- hydroxylated monoclinic HfO2(-111), with 2.3 terminal OH and 2.3 bridging OH per nm², surface Hf atom (bonded to 6 O, and to F of the adsorbate; 1.8 Å below the adsorbate-free surface's top heavy atom) beside intact adsorbed SF4, coverage 0.76 per nm²: HSE06 ΔSCF on r²SCAN+rVV10 geometries (remark: its lab check passed, but had no case like this; partly dissociated, with a bond stretched by over 18%; at best metastable, as a reacted form is lower; less sure for a transition metal in a compound) ΔBE(Hf 4f7/2) vs. the substrate peak 0.19 eV
- the reaction Ir(CH2CHCH2)3* → Ir(CH2CHCH2)2* + CH2CHCH2* on Ir(111) precovered with 1.9 CH2CHCH2 per nm², 1.61 nm² cell: harmonic transition-state theory on optB88-vdW//rev-vdW-DF2 (remark: the same calculation in rev-vdW-DF2 missed its lab check on clean surfaces' barriers; may be too fast, as any rise to the separated fragments isn't counted) log10 of the forward rate coefficient in s⁻¹ at 200 °C 7.2, log10 of the forward rate coefficient in s⁻¹ at 300 °C 8.4, log10 of the forward rate coefficient in s⁻¹ at 400 °C 9.2
- bare rutile TiO2(110), ordered monolayer of the carboxylic acid C11H5F17O2 (R-COOH → RCOO* + H*, R = 1H,1H,2H,2H-perfluorodecyl, H* on a surface anion), 2.09 molecules per nm², 2 per cell: r²SCAN+rVV10 on rev-vdW-DF2 geometries (remark: this kind of calculation missed its lab check; sensitive to the slab's thickness; such changes were mostly too negative) change in work function after coating, taken as the vacuum-level step with band bending neglected -0.63 eV
- Mg_Ga-H complex near the a-HfO₂/a-InGaZnO₄ interface, 3.1 Å into the a-InGaZnO₄ from interface 1: HSE (remark: one site in one model; a metastable level; the glass itself may hold the carrier; this method missed its lab check) (+1/0) charge transition level above the a-InGaZnO₄ VBM 0.17 eV